We ran r2SCAN + spin-orbit coupling on CsKTeF$_6$ (space group P3) and found that its hole-band spin splitting is 0.00 meV, its conduction-electron spin splitting is 42 meV and its conduction-band spin-splitting coefficient α is 0.31 eV Å. We ran r2SCAN + spin-orbit coupling on Rb$_3$PbMg$_2$Cl$_9$ (space group P-3m1) and found that its hole-band spin splitting is 0.00 meV, its k-linear spin-splitting coefficient of the valence band is 0.00 eV Å, its conduction-electron spin splitting is 0.00 meV and its conduction-band spin-splitting coefficient α is 0.00 eV Å. When SrYAuTeSe$_2$ (space group Cmcm) is calculated with r2SCAN + spin-orbit coupling, the hole-band spin splitting is 0.00 meV, the k-linear spin-splitting coefficient of the valence band is 0.00 eV Å, the conduction-electron spin splitting is 0.00 meV and the conduction-band spin-splitting coefficient α is 0.00 eV Å. We ran r2SCAN + spin-orbit coupling on PbTeO4 (space group C2/c) and found that its hole-band spin splitting is 0.00 meV, its k-linear spin-splitting coefficient of the valence band is 0.00 eV Å, its conduction-electron spin splitting is 0.00 meV and its conduction-band spin-splitting coefficient α is 0.00 eV Å. When NaTlMgCl$_6$ (space group P-31c) is calculated with r2SCAN + spin-orbit coupling, the hole-band spin splitting is 0.00 meV, the k-linear spin-splitting coefficient of the valence band is 0.00 eV Å, the conduction-electron spin splitting is 0.00 meV and the conduction-band spin-splitting coefficient α is 0.00 eV Å. When BaSiAs2 (space group I-42d) is calculated with r2SCAN + spin-orbit coupling, the hole-band spin splitting is 11 meV, the k-linear spin-splitting coefficient of the valence band is 0.23 eV Å and the conduction-electron spin splitting is 0.00 meV. We ran r2SCAN + spin-orbit coupling on Ba3Sc2H2O5 (space group I4/mmm) and found that its hole-band spin splitting is 0.00 meV, its k-linear spin-splitting coefficient of the valence band is 0.00 eV Å, its conduction-electron spin splitting is 0.00 meV and its conduction-band spin-splitting coefficient α is 0.00 eV Å. We ran r2SCAN + spin-orbit coupling on C$_{14}$H$_{17}$F$_2$NO$_4$ (space group P-1) and found that its hole-band spin splitting is 0.00 meV, its k-linear spin-splitting coefficient of the valence band is 0.00 eV Å, its conduction-electron spin splitting is 0.00 meV and its conduction-band spin-splitting coefficient α is 0.00 eV Å. When BaCa$_2$SnBr$_8$ (space group P2/m) is calculated with r2SCAN + spin-orbit coupling, the hole-band spin splitting is 0.00 meV, the k-linear spin-splitting coefficient of the valence band is 0.00 eV Å, the conduction-electron spin splitting is 0.00 meV and the conduction-band spin-splitting coefficient α is 0.00 eV Å. When HfNAt (space group Pmmn) is calculated with r2SCAN + spin-orbit coupling, the hole-band spin splitting is 0.00 meV, the k-linear spin-splitting coefficient of the valence band is 0.00 eV Å, the conduction-electron spin splitting is 0.00 meV and the conduction-band spin-splitting coefficient α is 0.00 eV Å. We ran r2SCAN + spin-orbit coupling on C6H6NNaO3S (space group P21/c) and found that its hole-band spin splitting is 0.00 meV, its k-linear spin-splitting coefficient of the valence band is 0.00 eV Å, its conduction-electron spin splitting is 0.00 meV and its conduction-band spin-splitting coefficient α is 0.00 eV Å. We ran r2SCAN + spin-orbit coupling on NaCa$_2$ScTe$_4$ (space group P2/m) and found that its hole-band spin splitting is 0.00 meV, its k-linear spin-splitting coefficient of the valence band is 0.00 eV Å, its conduction-electron spin splitting is 0.00 meV and its conduction-band spin-splitting coefficient α is 0.00 eV Å. When C$_{30}$H$_{41}$KO$_6$Si (space group R3m) is calculated with r2SCAN + spin-orbit coupling, the hole-band spin splitting is 0.00 meV and the conduction-electron spin splitting is 0.00 meV. We ran r2SCAN + spin-orbit coupling on Pb$_4$GeTe$_5$ (space group I4) and found that its hole-band spin splitting is 140 meV, its k-linear spin-splitting coefficient of the valence band is 3.3 eV Å, its conduction-electron spin splitting is 150 meV and its conduction-band spin-splitting coefficient α is 3.5 eV Å. When Sr3Y2UP6 (space group C2/m) is calculated with r2SCAN + spin-orbit coupling, the hole-band spin splitting is 0.00 meV, the k-linear spin-splitting coefficient of the valence band is 0.00 eV Å, the conduction-electron spin splitting is 0.00 meV and the conduction-band spin-splitting coefficient α is 0.00 eV Å. When BeP$_2$ (space group P4$_1$2$_1$2) is calculated with r2SCAN + spin-orbit coupling, the hole-band spin splitting is 3 meV and the conduction-electron spin splitting is 0.00 meV.